Calculated properties

tetragonal TiAlC₂ (P4/mmm) / DFT (PBEsol) (remark: without LO-TO splitting) / highest Γ-point phonon frequency: 599 1/cm
tetragonal ScNaInHg (P4/nmm) / DFT (PBE) / average volume per atom: 23 Å³ per atom
In2Ge2O7 (Fd-3m), +2.4% biaxial strain in the (001) plane / DFT (PBEsol) / strain energy: 14.92 meV atom⁻¹ / average in-plane stress (σ_xx + σ_yy)/2 (tensile > 0): 9.457 GPa
rhombohedral ordered Hg₀.₈Zn₀.₂Se (R3m), -0.5% (0001) biaxial strain / DFT (PBEsol) / cell parameter a: 4.248 Å / c-axis length: 52.77 Å / volumetric mass density: 7.627 g/cc / average nearest-neighbor distance: 2.588 Å / shortest Zn–X distance (X in the first shell): 2.440 Å / maximum first-shell bond length around zinc: 2.540 Å